Simulation summary

## Li10CuAgO8 [C2/m, no. 12]
PBEsol+U+D3(BJ) results
remark: doubtful: it includes the strain energy of another functional's geometry
ΔH_mix relative to Li5CuO4 (C2/m) and Li5AgO4 (C2/m): 3.427 meV atom⁻¹